Computed values

Calculations on Ho2O2(CN2) (space group P-3m1) with r2SCAN meta-GGA yield a modulus of rigidity (G) of 28.7 GPa, a Young's modulus (Y) of 80.5 GPa, a transverse contraction ratio of 0.40, a crystallographic density Dx of 7.00 g/cm^3, an incompressibility K of 137 GPa and a universal anisotropy index A^U of 5.9.
With r2SCAN meta-GGA, we obtain for SrPd4Al6 (space group P-6m2) a modulus of rigidity (G) of 48.9 GPa, a Young's modulus (Y) of 128 GPa, a transverse contraction ratio of 0.31, a crystallographic density Dx of 5.93 g/cm^3, an incompressibility K of 115 GPa and a universal anisotropy index A^U of 0.03.
With r2SCAN meta-GGA, we obtain for Hf4V3Mn5 (space group Amm2) a modulus of rigidity (G) of 69.5 GPa, a Young's modulus (Y) of 172 GPa, a transverse contraction ratio of 0.24, a crystallographic density Dx of 10 g/cm^3, an incompressibility K of 110 GPa and a universal anisotropy index A^U of 0.30.
With r2SCAN meta-GGA, we obtain for Pd5Al6 (space group Immm) a modulus of rigidity (G) of 61.5 GPa, a Young's modulus (Y) of 163 GPa, a transverse contraction ratio of 0.32, a crystallographic density Dx of 7.01 g/cm^3, an incompressibility K of 151 GPa and a universal anisotropy index A^U of 0.72.
With r2SCAN meta-GGA, we obtain for Zr2NbZn (space group P4/mmm) a modulus of rigidity (G) of 31.6 GPa, a Young's modulus (Y) of 86.5 GPa, a transverse contraction ratio of 0.37, a crystallographic density Dx of 7.30 g/cm^3, an incompressibility K of 109 GPa and a universal anisotropy index A^U of 3.6.
Calculations on ZrRhGa2 (space group Cmcm) with r2SCAN meta-GGA yield a modulus of rigidity (G) of 64.2 GPa, a Young's modulus (Y) of 169 GPa, a transverse contraction ratio of 0.32, a crystallographic density Dx of 8.43 g/cm^3, an incompressibility K of 151 GPa and a universal anisotropy index A^U of 0.72.
With r2SCAN+U, we obtain for NiGeTaO6 (space group P42nm) a modulus of rigidity (G) of 98.2 GPa, a Young's modulus (Y) of 255 GPa, a transverse contraction ratio of 0.30, a crystallographic density Dx of 7.36 g/cm^3, an incompressibility K of 204 GPa and a universal anisotropy index A^U of 0.99.
With r2SCAN meta-GGA, we obtain for Sc3CBi (space group Pm-3m) a modulus of rigidity (G) of 72.4 GPa, a Young's modulus (Y) of 175 GPa, a transverse contraction ratio of 0.21, a crystallographic density Dx of 6.23 g/cm^3, an incompressibility K of 99.5 GPa and a universal anisotropy index A^U of 0.03.
Calculations on La2RhPd3Ga4 (space group P-4m2) with r2SCAN meta-GGA yield a modulus of rigidity (G) of 25.2 GPa, a Young's modulus (Y) of 70.3 GPa, a transverse contraction ratio of 0.40, a crystallographic density Dx of 8.42 g/cm^3, an incompressibility K of 112 GPa and a universal anisotropy index A^U of 1.0.
Calculations on Ca3Ni2 (space group Cmmm) with r2SCAN meta-GGA yield a modulus of rigidity (G) of 20.1 GPa, a Young's modulus (Y) of 50.2 GPa, a transverse contraction ratio of 0.25, a crystallographic density Dx of 3.09 g/cm^3, an incompressibility K of 33.0 GPa and a universal anisotropy index A^U of 0.68.
With r2SCAN meta-GGA, we obtain for Gd3Y5O12 (space group P1) a modulus of rigidity (G) of 63.0 GPa, a Young's modulus (Y) of 165 GPa, a transverse contraction ratio of 0.31, a crystallographic density Dx of 6.04 g/cm^3, an incompressibility K of 146 GPa and a universal anisotropy index A^U of 0.11.
With r2SCAN meta-GGA, we obtain for PrPtSb (space group P63mc) a modulus of rigidity (G) of 38.9 GPa, a Young's modulus (Y) of 103 GPa, a transverse contraction ratio of 0.32, a crystallographic density Dx of 10.2 g/cm^3, an incompressibility K of 88.1 GPa and a universal anisotropy index A^U of 0.39.